Simulation summary

orthorhombic manganese monophosphide in No. 62, (001) facet, outermost layer P, subsurface Mn; r²SCAN; moment within spheres of topmost atoms (Mn): 3.14 μB
CaV₄O₉ in No. 85, (001) facet, outermost layer Ca, subsurface 4 O and 4 V; r²SCAN+U; moment within spheres of topmost atoms (V): 0.70 μB